When one Nb atom on unsupported monolayer h-BN with a hole formed by removing one N and its three neighbours, its 6 rim atoms each bonded to one H (where it lands, in a periodic sheet of 74 atoms) is calculated with r²SCAN+rVV10, the highest filled level relative to the vacuum (on the atom's side) is -3.62 eV and the lowest empty level relative to the vacuum (on the atom's side) is -2.19 eV. We ran HSE06+rVV10 on r²SCAN+rVV10 geometries on single Fe atom on freestanding 1H-WS2 monolayer with one S vacancy in the top S layer (where it lands from above, in a periodic sheet of 80 atoms) and found that its highest filled level relative to the vacuum (on the atom's side) is -5.81 eV and its lowest empty level relative to the vacuum (on the atom's side) is -4.01 eV. We ran HSE06+rVV10 on r²SCAN+rVV10 geometries on one Ta atom on defect-free freestanding single-layer GaSe (where it lands, in a periodic sheet of 64 atoms) and found that its highest filled level relative to the vacuum (on the atom's side) is -4.12 eV and its lowest empty level relative to the vacuum (on the atom's side) is -3.45 eV. We ran HSE06+rVV10 on r²SCAN+rVV10 geometries on one Pt atom on defect-free freestanding single-layer GaSe (where it lands, in a periodic sheet of 64 atoms) and found that its highest filled level relative to the vacuum (on the atom's side) is -6.11 eV and its lowest empty level relative to the vacuum (on the atom's side) is -3.80 eV. When single V atom on free-standing monolayer 1H-MoS2 with one S of the top layer substituted by O (where it lands from above, in a periodic sheet of 81 atoms) is calculated with r²SCAN+rVV10, the highest filled level relative to the vacuum (on the atom's side) is -4.68 eV and the lowest empty level relative to the vacuum (on the atom's side) is -4.27 eV. When single Sb atom on freestanding 1H-WSe2 monolayer with one Se vacancy in the top Se layer (where it lands from above, in a periodic sheet of 80 atoms) is calculated with r²SCAN+rVV10, the highest filled level relative to the vacuum (on the atom's side) is -5.30 eV and the lowest empty level relative to the vacuum (on the atom's side) is -5.11 eV. When Li on free-standing 1L h-BN with a V_B whose 3 under-coordinated rim atoms are replaced by O (where it lands, in a periodic sheet of 71 atoms) is calculated with HSE06+rVV10 on r²SCAN+rVV10 geometries, the highest filled level relative to the vacuum (on the atom's side) is -2.42 eV and the lowest empty level relative to the vacuum (on the atom's side) is -1.81 eV. When one Au atom adsorbed on 6% biaxially tensile-strained free-standing monolayer h-BN with a single B vacancy (where it lands, in a periodic sheet of 71 atoms) is calculated with r²SCAN+rVV10, the highest filled level relative to the vacuum (on the atom's side) is -5.72 eV and the lowest empty level relative to the vacuum (on the atom's side) is -4.31 eV. We ran r²SCAN+rVV10 on one Au atom on free-standing monolayer GaSe with one Se vacancy in the upper face (where it lands from above, in a periodic sheet of 63 atoms) and found that its highest filled level relative to the vacuum (on the atom's side) is -4.43 eV and its lowest empty level relative to the vacuum (on the atom's side) is -3.91 eV. We ran HSE06+rVV10 on r²SCAN+rVV10 geometries on lone aluminum atom on a free-standing one-layer 1H-WSe2 membrane with a small pore of two neighbouring missing Se columns (where it lands, in a periodic sheet of 77 atoms) and found that its highest filled level relative to the vacuum (on the atom's side) is -5.35 eV and its lowest empty level relative to the vacuum (on the atom's side) is -4.48 eV. When Ni adatom on a free-standing h-BN monolayer with a 21.8° 5-7 grain boundary with N-N bonds (where it lands from above, in a periodic sheet of 96 atoms) is calculated with HSE06+rVV10 on r²SCAN+rVV10 geometries (remark: the cell has a second, opposite boundary), the highest filled level relative to the vacuum (on the atom's side) is -5.75 eV and the lowest empty level relative to the vacuum (on the atom's side) is -2.23 eV. We ran r²SCAN+rVV10 on one W atom on free-standing monolayer h-BN with a four-atom hole (one N and its three neighbours) whose 6 rim atoms are replaced by O (where it lands, in a periodic sheet of 68 atoms) and found that its highest filled level relative to the vacuum (on the atom's side) is -3.33 eV and its lowest empty level relative to the vacuum (on the atom's side) is -1.43 eV. When single Pt atom on S-deficient freestanding monolayer 1H-MoS2, two neighbouring S atoms removed from the top surface (where it lands from above, in a periodic sheet of 79 atoms) is calculated with HSE06+rVV10 on r²SCAN+rVV10 geometries, the highest filled level relative to the vacuum (on the atom's side) is -6.15 eV and the lowest empty level relative to the vacuum (on the atom's side) is -4.62 eV. When one Pd atom on free-standing monolayer 1H-MoS2 with Re in place of one Mo (where it lands, in a periodic sheet of 81 atoms) is calculated with r²SCAN+rVV10 (remark: the spin state depends on the k-mesh), the highest filled level relative to the vacuum (on the atom's side) is -4.41 eV and the lowest empty level relative to the vacuum (on the atom's side) is -4.23 eV. We ran r²SCAN+rVV10 on Cu on free-standing pristine 1L 1H-WSe2 under +6% biaxial strain (tensile) (where it lands, in a periodic sheet of 81 atoms) (remark: the spin state depends on the k-mesh) and found that its highest filled level relative to the vacuum (on the atom's side) is -4.49 eV and its lowest empty level relative to the vacuum (on the atom's side) is -4.39 eV. We ran HSE06+rVV10 on r²SCAN+rVV10 geometries on one Rh atom on unsupported monolayer h-BN with a hole formed by removing one N and its three neighbours, its 6 rim atoms each bonded to one H (where it lands, in a periodic sheet of 74 atoms) and found that its highest filled level relative to the vacuum (on the atom's side) is -4.93 eV and its lowest empty level relative to the vacuum (on the atom's side) is -2.50 eV.